DFT-r2SCAN gives orthorhombic Na₂PdO₂ (No. 71) a lattice thermal conductivity along a at 300 K by the Boltzmann equation in r2SCAN of 44.97 W/(m K), a lattice thermal conductivity along b at 300 K by the Boltzmann equation in r2SCAN of 11.18 W/(m K), a lattice thermal conductivity along c at 300 K by the Boltzmann equation in r2SCAN of 8.65 W/(m K), a free path beyond which half of the heat is carried at 300 K by the Boltzmann equation in r2SCAN of 47.1 nm, a mean lattice thermal conductivity with one isotope of each element at 300 K by the Boltzmann equation in r2SCAN of 22.11 W/(m K) and a share of the heat-carrying phonons' scattering that is by four-phonon collisions at 300 K by the Boltzmann equation in r2SCAN of 12.4 %.
r2SCAN+U predicts that clinopyroxene NaMnGe₂O₆ has a volume of 11.6 Å³/atom.